Calculated properties

CdInPS (R3m); PET-OMAD-S (machine-learned potential); C44 20.79 GPa; Poisson's ratio ν_H in the Hill approximation 0.320; longitudinal wave velocity of the polycrystalline aggregate 4.414 km/s; polycrystalline transverse sound velocity 2.271 km/s; θ_D^el 258.6 K
Ir₈Co (I4/mmm, #139); GFN1-xTB (tight binding); C44 92.62 GPa; Poisson's ratio ν_H in the Hill approximation 0.277; longitudinal wave velocity of the polycrystalline aggregate 3.831 km/s; polycrystalline transverse sound velocity 2.128 km/s; θ_D^el 288.7 K
YCr₂AlO₆ (R3, #146); r2SCAN; C44 112.0 GPa; largest local spin magnetic moment μ_spin 2.583 Bohr magnetons; Poisson's ratio ν_H in the Hill approximation 0.293; longitudinal wave velocity of the polycrystalline aggregate 8.184 km/s; polycrystalline transverse sound velocity 4.430 km/s; θ_D^el 674.9 K
SmCoGa (P4/nmm, #129); PET-OMat-S (machine-learned potential); C44 14.65 GPa; Poisson's ratio ν_H in the Hill approximation 0.304; longitudinal wave velocity of the polycrystalline aggregate 3.374 km/s; polycrystalline transverse sound velocity 1.790 km/s; θ_D^el 220.1 K
CsAlS₂ (R3̄m, #166); MACE-MPA-0 (machine-learned potential); C44 29.15 GPa; Poisson's ratio ν_H in the Hill approximation 0.268; longitudinal wave velocity of the polycrystalline aggregate 4.679 km/s; polycrystalline transverse sound velocity 2.635 km/s; θ_D^el 304.3 K
Ca3Cu2Be2P4 (P-3m1); PET-OMAD-S (machine-learned potential); C44 44.90 GPa; Poisson's ratio ν_H in the Hill approximation 0.227; longitudinal wave velocity of the polycrystalline aggregate 6.558 km/s; polycrystalline transverse sound velocity 3.896 km/s; θ_D^el 499.5 K
PbWO₄ (I4₁/amd, #141); SevenNet-0 (machine-learned potential); C44 12.90 GPa; Poisson's ratio ν_H in the Hill approximation 0.387; longitudinal wave velocity of the polycrystalline aggregate 3.568 km/s; polycrystalline transverse sound velocity 1.535 km/s; θ_D^el 196.4 K
NiAl₅ (P3̄m1, #164); EAM (force field); C44 28.18 GPa; Poisson's ratio ν_H in the Hill approximation 0.325; longitudinal wave velocity of the polycrystalline aggregate 5.861 km/s; polycrystalline transverse sound velocity 2.986 km/s; θ_D^el 397.1 K
PdS (P6₃/mmc, #194); PBEsol; C44 3.09 GPa
GaNi2Al (Fm-3m); r2SCAN; C44 119.8 GPa; Poisson's ratio ν_H in the Hill approximation 0.337
Sr₂Ag₂NiO₂Se₂ (I4/mmm, #139); MACE-MPA-0 (machine-learned potential); C44 20.52 GPa; Poisson's ratio ν_H in the Hill approximation 0.240; longitudinal wave velocity of the polycrystalline aggregate 3.515 km/s; polycrystalline transverse sound velocity 2.055 km/s; θ_D^el 253.9 K
V₂Ta₃Nb₂C₇ (R3m, #160); PET-OMAD-S (machine-learned potential); C44 197.7 GPa; Poisson's ratio ν_H in the Hill approximation 0.265; longitudinal wave velocity of the polycrystalline aggregate 6.969 km/s; polycrystalline transverse sound velocity 3.938 km/s; θ_D^el 598.3 K